DFT results

At the r²SCAN level, Na3Mn2SbO6 (space group C2/m, No. 12) shows a net magnetic moment μ of 0.0 Bohr magnetons per atom. At the rVV10 level, MnGe3S2Se2 (space group Imm2) shows a net magnetic moment μ of 0.6 Bohr magnetons per atom. According to SCAN, molybdenum rhenium selenide (MoReSe4) (space group P-6m2, No. 187) has a net magnetic moment μ of 0.0 Bohr magnetons per atom. At the GGA-PBE level, manganese zinc nitride (Mn3ZnN) (space group Pm-3m, No. 221) shows a net magnetic moment μ of 0.8 Bohr magnetons per atom.